With DFT (PBEsol), we obtain for Mn incorporated on the Co sublattice (Mn_Co) in NiCoSi4 (space group R-3m) (substituted fraction x = 1/4) a density of electronic states g(E) within roughly 0.4 eV on either side of the Fermi level of 0.294 states/eV per atom.

With DFT (PBE), we obtain for WHf3O8 (space group Cmmm) (remark: doubtful) a density of electronic states g(E) within roughly 0.4 eV on either side of the Fermi level of 0.520 states/eV per atom.

With PW91, we obtain for Si incorporated on the Al sublattice (Si_Al) (next to 8 Al and 4 Mo) in Al6MoNb (space group P4/mmm) (substituted fraction x = 1/24) a density of electronic states g(E) within roughly 0.4 eV on either side of the Fermi level of 0.360 states/eV per atom.

Calculations on a neutral Br-on-I antisite in a sheet of La2C2IBr (24-atom cell) with DFT-LDA yield a density of electronic states g(E) within roughly 0.4 eV on either side of the Fermi level of 0.247 states/eV per atom.

With DFT (PBEsol), we obtain for BiNb2Ge2Sb (space group P4mm) a density of electronic states g(E) within roughly 0.4 eV on either side of the Fermi level of 0.298 states/eV per atom.

Calculations on Fe2AsCl (space group P4mm) with rev-vdW-DF2 yield a density of electronic states g(E) within roughly 0.4 eV on either side of the Fermi level of 0.551 states/eV per atom, a spin polarization near the Fermi level of 5.51 % and a largest local magnetic moment (spin contribution) of 2.291 μB.

With PW91, we obtain for P incorporated on the C sublattice (P_C) in Si3CGe2 (space group P3m1) (+2.25% biaxial strain in the (0001) plane (indexed on the ordered cell), 1 in 4) a density of electronic states g(E) within roughly 0.4 eV on either side of the Fermi level of 0.139 states/eV per atom.

Calculations on TiWZr3C5 (space group R3m) with r2SCAN meta-GGA yield a density of electronic states g(E) within roughly 0.4 eV on either side of the Fermi level of 0.220 states/eV per atom.

With DFT (PBEsol), we obtain for substitutional Ba (Ba_Rb) in body-centered cubic Rb (substituted fraction x = 1/32) a density of electronic states g(E) within roughly 0.4 eV on either side of the Fermi level of 0.956 states/eV per atom.

With DFT (PBEsol), we obtain for WMo7N8 (space group Cm) a density of electronic states g(E) within roughly 0.4 eV on either side of the Fermi level of 0.398 states/eV per atom.

With DFT (PBE), we obtain for a neutral Si-on-C antisite defect (Si_C) (site 1 of 3) in Si2CGe (space group P3m1) (periodic cell with 36 atoms) a density of electronic states g(E) within roughly 0.4 eV on either side of the Fermi level of 0.174 states/eV per atom.

Calculations on Ga3CuLa (space group I4mm) with r2SCAN meta-GGA yield a density of electronic states g(E) within roughly 0.4 eV on either side of the Fermi level of 0.297 states/eV per atom.